DFT results

| compound | case | method | remark | result |
|---|---|---|---|---|
| SiBr3CH3/NbSi2(10-12) (Si-terminated) | - | rev-vdW-DF2 | - | adsorption-induced change in zero-point energy 0.01 eV; total net Bader charge summed over the adsorbate atoms -0.01 e; Δφ on adsorption at 1.53 nm² per adsorbate -0.39 eV; largest harmonic frequency of the adsorbed species 3033 cm⁻¹ |
| isolated neutral Al–S diatomic system | lowest electronic state found, relative to the separate atoms | scalar-relativistic MP2 | not checked against measurements | pair potential V(r) at r = 0.125 Å 10566.9 eV; pair potential V(r) at r = 0.15 Å 7758.6 eV; pair potential V(r) at r = 0.2 Å 4523.6 eV; pair potential V(r) at r = 0.25 Å 2841.5 eV; pair potential V(r) at r = 0.3 Å 1906.3 eV; pair potential V(r) at r = 0.35 Å 1356.9 eV |
| F adatom on Ir(111) precovered with 16.5 Si atoms per nm² | 1.03 nm² cell | optB88-vdW//rev-vdW-DF2 | the same calculation in rev-vdW-DF2 missed its lab check on clean surfaces; the layer has a lower arrangement that the search missed; the layer is metastable | binding energy to the surface (negative if bound) -5.59 eV; change in E_ads with respect to the pristine surface (positive = less strongly bound) -1.97 eV |
| CSL Σ=3 asymmetric tilt boundary in fcc Al, with (33-1) of one grain facing (1 1 13) of the other and a common [1-10] tilt axis | - | LAK + Landauer transport | the same calculation in r2SCAN missed its lab check; a lower structure may exist | specific resistance (resistance × area) 0.243 fΩ m²; mean electron reflectance with the (33-1) grain as the incident side 23.0 %; mean electron reflectance with the (1 1 13) grain as the incident side 27.6 %; Landauer conductance per unit area 1.040 ×10¹⁵ S/m² |
| gaseous TiCl3(NHMe)⁻ | doublet, anion of: trichloro(methylamido)titanium | ωB97X-D3(BJ) | - | Hirshfeld charge q(Ti) 0.29 e; q_Hirshfeld per Cl atom -0.35 e; Hirshfeld charge on the methylamido ligand -0.24 e; Hirshfeld ρ_s(Ti) 0.90; Hirshfeld spin population on each Cl atom 0.03; Hirshfeld spin population on the methylamido ligand 0.02 |
| Si dangling bond with mixed Ge/O/Si backbonding near the interface of a HfO2/SiO2 stack on Si0.75Ge0.25(001) pseudomorphic to Si | 0.6 Å into the Si0.75Ge0.25 from interface 1, the upper (001) face of Si0.75Ge0.25 against SiO2, total charge 0, reaction: Si• + NH3 → Si-NH2 + H | RPBE | one path at one site in one model; the bonds that change differ from those named; the released atom ends up bonded, not free; the products have a lower arrangement; not checked against measurements | final-state energy relative to the isolated neutral dangling bond and gas-phase NH3 0.93 eV |
| low-density a-InGaZnO4 (ρ = 4.75 g/cm³) | O atom (bonded to 1 In, 1 Ga and 2 Zn at 1.91 to 2.34 Å), defect-free, quenched sample 6 | HSE06 on r2SCAN geometries | such values missed their lab check; a learned potential made the glass | C_Q(¹⁷O) -2.29 MHz |
| Cu_5/SiO2(101) (α-cristobalite, 2.4 OSiMe3 nm⁻², 2.4 OH nm⁻²) | lowest form found, unreacted with the surface | PBEsol | the same calculation in r2SCAN+rVV10 missed its lab check; may include a change of the surface itself; an atom lies within the surface | excess energy per atom relative to the bulk metal 1.82 eV; mean adsorption energy per atom relative to free atoms (positive = exothermic) 2.26 eV; energy required to break up into separate 3- and 2-atom clusters on the surface 1.65 eV |
| gaseous BBrI2⁻ | doublet, anion of: bromodiiodoborane | ωB97X-D3(BJ) | - | vibrational zero-point energy 0.120 eV |
| Mo at the coincidence interface of Rh(111) with β-Si3N4(0001) | one solute atom per 1.56 nm², matched at 25:3 surface cells, rotated by 30°, Si3N4 strained by 2% and 2% | r2SCAN | this method missed its lab check; an idealized interface, with no sites tried inside the Si3N4; the host has moments that may be an artifact | Rice-Wang change in work of separation per solute atom, solute on the Rh fracture surface (negative if embrittling) -0.16 eV; change in work of separation per unit area (solute on the Rh fracture surface) -0.02 J m-2 |
| monoclinic (P21/c) HfO2 with La on 12.5% of the cation sites and compensating vacancies on 3.12% of the O sites | stress-free, one quasi-random Hf28La4O62 cell | r2SCAN+rVV10 | - | Q_Bader(La), mean 2.15 e; Q_Bader(Hf), mean 2.71 e; Q_Bader(O), mean -1.36 e |
| gas-phase dissociative ionization e⁻ + Zn(OiPr)2 → Zn(OiPr) + OiPr⁺ (rearranged) + 2 e⁻ | - | r2SCAN-D4//ωB97X-D3(BJ) | not checked against measurements | thermochemical threshold E_th(0 K) 9.17 eV |